First-principles data

Task: estimate the optB88-vdW result for SrPbTi2O6 (P4/mmm).
Answer: mean electron mass 0.64 electron masses

Q: What does r2SCAN meta-GGA give for trigonal CdZnO2 (P3m1, No. 156)?
A: The mean electron mass is 0.10 electron masses.

Q: What does DFT (PBEsol) give for rhombohedral AlGaMgO4 (R3m, No. 160) (-1.2% (11-20) biaxial strain)?
A: The mean electron mass is 0.31 electron masses.

Q: What does DFT (PBEsol) give for ilmenite-type MgSnO3 (R-3) (-1% biaxial strain in the (0001) plane)?
A: The mean electron mass is 0.29 electron masses.

Task: estimate the DFT (PBEsol) result for trigonal Sc4InBP6 (P3m1, No. 156).
Answer: mean electron mass 0.71 electron masses

Q: What does r2SCAN+D3(BJ) give for cubic SrF2 (Fm-3m)?
A: The mean electron mass is 0.53 electron masses.

Task: estimate the DFT-LDA result for monoclinic K2Sn2Se5 (C2/c, No. 15) (at a pressure of 1.5 GPa).
Answer: mean electron mass 0.39 electron masses

Q: What does DFT (PBE) give for beta-Ge3N4 (P63/m)?
A: The mean electron mass is 0.23 electron masses.

Task: estimate the DFT-LDA result for alpha-beryllium chloride (Ibam, No. 72) (+4.5% [001] uniaxial strain, lateral dimensions fixed).
Answer: mean electron mass 0.37 electron masses

Q: What does DFT (PBE) give for monoclinic InSc3N4 (C2/m, No. 12)?
A: The mean electron mass is 0.47 electron masses.

Q: What does DFT-LDA give for hexagonal YSeH (P-6m2, No. 187) (+0.5% (0001) biaxial strain)?
A: The mean electron mass is 0.26 electron masses.

Q: What does r2SCAN+rVV10 give for Ca2SnGeF8 (P4mm)?
A: The mean electron mass is 0.72 electron masses.